First-principles data

formula; symmetry; case; theory; result
YInPo₂; R3̄m, no. 166; -; r2SCAN+rVV10; "interband absorption onset energy 1.57 eV; solar absorptance at zero transmittance 59 %; VLT (10 nm film) 28 %; hyperbolic bandwidth 0.00 eV; average interband ε₂ between 800 and 2500 nm 0.14"
Na₅FeO₄; Pbca, no. 61; -; r2SCAN+U; "average partial charge on sodium by Bader partitioning 0.85 e; average partial charge on iron by Bader partitioning 1.63 e; average partial charge on oxygen by Bader partitioning -1.47 e"
BaNi2Ir; R-3m; 193Ir Mössbauer spectrum; r²SCAN; iridium isomer shift referenced to metallic iridium 1.77 mm/s
Mg2Ni3Sn; R-3m; -; r²SCAN; "main component V_zz of the EFG tensor at Mg -0.23 ×10²¹ V/m²; EFG asymmetry parameter η at the Mg site 0.00; Mg quadrupolar coupling magnitude 1.10 MHz; highest ν_NQR(Mg) 0.330 MHz; main component V_zz of the EFG tensor at Ni -3.24 ×10²¹ V/m²; EFG asymmetry parameter η at the Ni site 0.47"